Simulation summary

1. Cr at the Σ5 (001) twist GB in fcc Rh, lowest-energy site, one solute atom per 0.72 nm²: r2SCAN shortest Cr-Rh distance from the solute 2.59 Å, Bader charge of the Cr solute 1.03 e, Hirshfeld magnetic moment of the Cr solute 2.41 μB, Voronoi volume of the Cr solute 13.4 Å³